DFT results

r2SCAN gives an O atom (bonded to 3 In; 3.79 Å from the defect) at an O vacancy (charge 0; the missing O was bonded to 4 In; nearest metals In at 1.7 Å, In at 2.2 Å, In at 2.3 Å, In at 2.6 Å and In at 3.8 Å) in In2O3 in the amorphous phase (remark: such values missed their lab check; a learned potential made the glass; it may ionize in a larger cell; includes a lasting rearrangement of the glass) a ¹⁷O C_Q of 4.62 MHz and a quadrupole asymmetry parameter η of 0.43.
LAK on r2SCAN geometries predicts that an O atom (bonded to 3 Ga; 3.22 Å from the defect) at an O vacancy (charge +2; the missing O was bonded to 4 Ga; nearest metals Ga at 2.1 Å, Ga at 2.2 Å, Ga at 2.3 Å, Ga at 2.5 Å and Ga at 3.4 Å) in Ga2O3 in the amorphous phase (remark: such values missed their lab check; a learned potential made the glass) has a ¹⁷O C_Q of 5.08 MHz.
r2SCAN predicts that an O atom (bonded to 2 In and 1 Ga; 3.50 Å from the defect) at interstitial H (charge -1; as a hydroxyl; nearest metals Ga at 2.3 Å, In at 2.6 Å, In at 2.7 Å, Ga at 2.7 Å and Ga at 2.7 Å) in In-Ga-O in the amorphous phase (In:Ga at. ratio 1:1) (remark: such values missed their lab check; a learned potential made the glass; metals trap two of the electrons, and in HSE06 such forms are almost never as stable as charge +1; includes a lasting rearrangement of the glass) has a ¹⁷O C_Q of 4.95 MHz and a quadrupole asymmetry parameter η of 0.11.
r2SCAN gives an O atom (bonded to 4 In; 3.24 Å from the defect) at an O vacancy (charge +2; the missing O was bonded to 4 In; nearest metals In at 2.2 Å, In at 2.4 Å, In at 2.5 Å, In at 2.7 Å and In at 3.6 Å) in amorphous In-Ga-Zn oxide (In:Ga:Zn = 4:1:1) (remark: such values missed their lab check; a learned potential made the glass) a ¹⁷O C_Q of -2.49 MHz and a quadrupole asymmetry parameter η of 0.72.
LAK on r2SCAN geometries predicts that an O atom (bonded to 3 Ga at 1.83 to 1.93 Å) in Ga-Zn-O in the amorphous phase (Ga:Zn at. ratio 5:1) (defect-free quenched configuration #3) (remark: such values missed their lab check; a learned potential made the glass) has a ¹⁷O C_Q of 5.25 MHz.
LAK on r2SCAN geometries predicts that an O atom (bonded to 4 In; to 3 In without the defect; 3.65 Å from the defect) at an O vacancy with one H 3.2 Å away (charge -1; as H on metal; the missing O was bonded to 4 In; the metals nearest to the vacant site are In at 1.8 Å, In at 1.8 Å, In at 2.4 Å, In at 3.8 Å and In at 3.8 Å) in In-Ga-O in the amorphous phase (In:Ga at. ratio 3:1) (remark: such values missed their lab check; a learned potential made the glass; metals trap two of the electrons, and in HSE06 such forms are almost never as stable as charge +1) has a ¹⁷O C_Q of -3.54 MHz.
LAK on r2SCAN geometries gives an O atom (bonded to 1 In, 1 Ga and 1 Zn; 2.78 Å from the defect) at interstitial H (charge -1; as H on metal; nearest metals Ga at 1.8 Å, In at 1.9 Å, Ga at 2.8 Å, Ga at 3.0 Å and Zn at 3.2 Å) in amorphous In-Ga-Zn oxide (In:Ga:Zn = 1:4:1) (remark: such values missed their lab check; a learned potential made the glass; usually not the lowest form at this charge) a ¹⁷O C_Q of 4.60 MHz.
LAK on r2SCAN geometries predicts that an O atom (bonded to 2 Ga and 1 Zn; 3.28 Å from the defect) at an O vacancy holding one H (charge +1; as H on metal; the missing O was bonded to 2 Ga and 1 Zn; nearest metals Ga at 1.6 Å, Zn at 2.6 Å, Ga at 2.7 Å, Ga at 2.9 Å and Ga at 3.1 Å) in amorphous InGaZnO_x (In/Ga/Zn molar ratio 1/2/1) (remark: such values missed their lab check; a learned potential made the glass) has a ¹⁷O C_Q of 5.16 MHz.
r2SCAN predicts that an O atom (bonded to 4 In; 2.72 Å from the defect) at interstitial H (charge -1; as a hydroxyl; nearest metals Zn at 2.2 Å, In at 2.4 Å, In at 2.6 Å, Zn at 2.7 Å and Zn at 2.8 Å) in amorphous InGaZnO_x (In/Ga/Zn molar ratio 2/1/3) (remark: such values missed their lab check; a learned potential made the glass; it may ionize in a larger cell; metals trap two of the electrons, and in HSE06 such forms are almost never as stable as charge +1) has a ¹⁷O C_Q of -1.12 MHz and a quadrupole asymmetry parameter η of 0.60.
HSE06 on r2SCAN geometries gives an O atom (bonded to 1 In and 2 Zn; 3.03 Å from the defect) at interstitial H (charge -1; as a hydroxyl; nearest metals In at 2.4 Å, In at 2.6 Å, Zn at 2.6 Å, Zn at 2.8 Å and Ga at 2.9 Å) in a-InGaZnO4 model prepared by cooling at 270 K/ps (remark: such values missed their lab check; a learned potential made the glass; it may ionize in a larger cell; metals trap two of the electrons, and in HSE06 such forms are almost never as stable as charge +1; includes a lasting rearrangement of the glass) a ¹⁷O C_Q of 5.31 MHz.
LAK on r2SCAN geometries predicts that an O atom (bonded to 1 Ga and 2 Zn at 1.84 to 2.12 Å) in Ga-Zn-O in the amorphous phase (Ga:Zn at. ratio 1:2) (defect-free quenched configuration #4) (remark: such values missed their lab check; a learned potential made the glass) has a ¹⁷O C_Q of 3.04 MHz.
LAK on r2SCAN geometries gives an O atom (bonded to 2 In and 2 Ga at 1.87 to 2.23 Å) in amorphous InGaZnO_x (In/Ga/Zn molar ratio 2/3/1) (defect-free quenched configuration #6) (remark: such values missed their lab check; a learned potential made the glass) a ¹⁷O C_Q of 1.19 MHz.
HSE06 on r2SCAN geometries gives an O atom (bonded to 4 Zn; to 1 In and 3 Zn without the defect; 3.93 Å from the defect) at an O vacancy with one H 3.5 Å away (charge -1; as H on metal; the missing O was bonded to 1 In and 3 Zn; the metals nearest to the vacant site are In at 1.6 Å, Zn at 1.9 Å, Zn at 2.6 Å, Zn at 2.6 Å and Zn at 3.0 Å) in In-Zn-O in the amorphous phase (In:Zn at. ratio 1:5) (remark: such values missed their lab check; a learned potential made the glass; metals trap two of the electrons, and in HSE06 such forms are almost never as stable as charge +1; includes a lasting rearrangement of the glass) a ¹⁷O C_Q of -2.17 MHz.
r2SCAN gives an O atom (bonded to 1 In and 3 Zn; 2.78 Å from the defect) at an O vacancy with one H 2.0 Å away (charge -1; as H on metal; the missing O was bonded to 1 In, 1 Ga and 1 Zn; the metals nearest to the vacant site are Zn at 1.6 Å, Ga at 1.7 Å, In at 2.3 Å, Zn at 3.4 Å and In at 3.4 Å) in amorphous InGaZnO_x (In/Ga/Zn molar ratio 5/1/6) (remark: such values missed their lab check; a learned potential made the glass; it may ionize in a larger cell; metals trap two of the electrons, and in HSE06 such forms are almost never as stable as charge +1) a ¹⁷O C_Q of 1.98 MHz and a quadrupole asymmetry parameter η of 0.42.
LAK on r2SCAN geometries predicts that an O atom (bonded to 2 Ga and 2 Zn; to 1 Ga and 2 Zn without the defect; 3.62 Å from the defect) at an O vacancy (charge +2; the missing O was bonded to 1 Ga and 3 Zn; nearest metals Zn at 2.0 Å, Zn at 2.1 Å, Zn at 2.1 Å, Ga at 2.5 Å and Zn at 3.2 Å) in amorphous In-Ga-Zn oxide (In:Ga:Zn = 1:3:6) (remark: such values missed their lab check; a learned potential made the glass) has a ¹⁷O C_Q of -1.78 MHz.
LAK on r2SCAN geometries predicts that an O atom (bonded to 2 Ga and 1 Zn; 2.59 Å from the defect) at an O vacancy (charge 0; the missing O was bonded to 2 Ga and 1 Zn; nearest metals Ga at 1.4 Å, Zn at 1.8 Å, Ga at 2.0 Å, Zn at 3.1 Å and Zn at 3.2 Å) in amorphous Ga-Zn oxide (Ga:Zn = 1:1) (remark: such values missed their lab check; a learned potential made the glass) has a ¹⁷O C_Q of 4.47 MHz.
HSE06 on r2SCAN geometries predicts that an O atom (bonded to 2 Ga and 1 Zn; 3.88 Å from the defect) at an O vacancy with one H 3.6 Å away (charge -1; as H on metal; the missing O was bonded to 2 Ga and 1 Zn; the metals nearest to the vacant site are Ga at 1.5 Å, Ga at 1.6 Å, Zn at 2.1 Å, Ga at 3.2 Å and Ga at 3.2 Å) in Ga-Zn-O in the amorphous phase (Ga:Zn at. ratio 2:1) (remark: such values missed their lab check; a learned potential made the glass; metals trap two of the electrons; includes a lasting rearrangement of the glass) has a ¹⁷O C_Q of 5.73 MHz.
r2SCAN with semicore states predicts that an O atom (bonded to 3 In and 1 Ga at 2.06 to 2.26 Å) in amorphous InGaZnO_x (In/Ga/Zn molar ratio 3/2/1) (defect-free quenched configuration #4) (remark: such values missed their lab check; a learned potential made the glass) has a ¹⁷O C_Q of -2.57 MHz.
r2SCAN predicts that an O atom (bonded to 1 In and 3 Zn; 3.02 Å from the defect) at an O vacancy holding one H (charge -1; as H on metal; the missing O was bonded to 1 In, 1 Ga and 2 Zn; nearest metals In at 2.0 Å, Zn at 2.0 Å, Zn at 2.1 Å, Ga at 2.2 Å and Zn at 3.4 Å) in amorphous In-Ga-Zn oxide (In:Ga:Zn = 1:1:2) (remark: such values missed their lab check; a learned potential made the glass; metals trap two of the electrons, and in HSE06 such forms are almost never as stable as charge +1) has a ¹⁷O C_Q of 4.08 MHz and a quadrupole asymmetry parameter η of 0.12.
LAK on r2SCAN geometries gives an O atom (bonded to 1 Ga and 2 Zn at 1.84 to 1.94 Å) in Ga-Zn-O in the amorphous phase (Ga:Zn at. ratio 1:5) (defect-free quenched configuration #3) (remark: such values missed their lab check; a learned potential made the glass; the sign means little, as η is near 1) a ¹⁷O C_Q of -4.10 MHz.
LAK on r2SCAN geometries gives an O atom (bonded to 3 In and 1 Ga; to 2 In and 1 Ga without the defect; 2.82 Å from the defect) at an O vacancy holding one H (charge +1; as H on metal; the missing O was bonded to 2 In and 2 Ga; nearest metals In at 1.9 Å, Ga at 2.0 Å, In at 2.1 Å, Ga at 2.9 Å and Ga at 3.6 Å) in In-Ga-O in the amorphous phase (In:Ga at. ratio 2:1) (remark: such values missed their lab check; a learned potential made the glass; includes a lasting rearrangement of the glass) a ¹⁷O C_Q of -3.17 MHz.
r2SCAN predicts that an O atom (of a hydroxyl; neighbours In at 2.19 Å (which has 5 O), In at 2.22 Å (6 O), In at 2.44 Å (6 O); H at 0.984 Å; 0.98 Å from the defect) at interstitial H (charge -1; as a hydroxyl; nearest metals In at 2.5 Å, In at 2.6 Å, In at 2.6 Å, In at 2.8 Å and In at 2.9 Å) in amorphous In-Zn oxide (In:Zn = 5:1) (remark: such values missed their lab check; a learned potential made the glass; it may ionize in a larger cell; metals trap two of the electrons, and in HSE06 such forms are almost never as stable as charge +1) has a ¹⁷O C_Q of -4.32 MHz and a quadrupole asymmetry parameter η of 0.43.
LAK on r2SCAN geometries gives an O atom (bonded to 3 Ga; 2.83 Å from the defect) at an O vacancy (charge +2; the missing O was bonded to 3 Ga; nearest metals Ga at 1.8 Å, Ga at 1.9 Å, Ga at 3.3 Å, Ga at 3.5 Å and Ga at 3.6 Å) in In-Ga-O in the amorphous phase (In:Ga at. ratio 1:5) (remark: such values missed their lab check; a learned potential made the glass; includes a lasting rearrangement of the glass) a ¹⁷O C_Q of 4.33 MHz.
r2SCAN with semicore states gives an O atom (bonded to 1 In and 2 Ga at 1.86 to 2.13 Å) in amorphous In-Ga oxide (In:Ga = 1:2) (defect-free, quenched sample 4) (remark: such values missed their lab check; a learned potential made the glass; the sign means little, as η is near 1) a ¹⁷O C_Q of -3.57 MHz.
HSE06 on r2SCAN geometries predicts that an O atom (bonded to 3 In and 1 Zn; 2.80 Å from the defect) at an O vacancy with one H 2.6 Å away (charge -1; as H on metal; the missing O was bonded to 3 In; the metals nearest to the vacant site are In at 1.7 Å, In at 1.8 Å, In at 2.3 Å, In at 3.1 Å and Ga at 3.4 Å) in amorphous InGaZnO_x (In/Ga/Zn molar ratio 2/1/1) (remark: such values missed their lab check; a learned potential made the glass; it may ionize in a larger cell; metals trap two of the electrons, and in HSE06 such forms are almost never as stable as charge +1; the sign means little, as η is near 1) has a ¹⁷O C_Q of -1.24 MHz.
HSE06 on r2SCAN geometries gives an O atom (bonded to 3 In and 1 Zn; to 2 In and 1 Zn without the defect; 3.84 Å from the defect) at an O vacancy (charge 0; the missing O was bonded to 4 In; nearest metals In at 1.7 Å, In at 2.4 Å, In at 2.5 Å, In at 2.8 Å and Zn at 3.7 Å) in In-Zn-O in the amorphous phase (In:Zn at. ratio 2:1) (remark: such values missed their lab check; a learned potential made the glass; includes a lasting rearrangement of the glass) a ¹⁷O C_Q of -2.46 MHz.
r2SCAN with semicore states gives an O atom (bonded to 3 In at 2.06 to 2.14 Å) in amorphous InGaZnO_x (In/Ga/Zn molar ratio 3/1/1) (defect-free quenched configuration #6) (remark: such values missed their lab check; a learned potential made the glass; the sign means little, as η is near 1) a ¹⁷O C_Q of 3.71 MHz.